Simulation summary

Formula & Space group & Functional & V/N [Å^3/atom] \\
\hline
Ag13Ga5 & Pm & DFT (r2SCAN) & 16.8 \\
Sr₂VMoO₆ & Pmmm & r²SCAN+U & 12.2 \\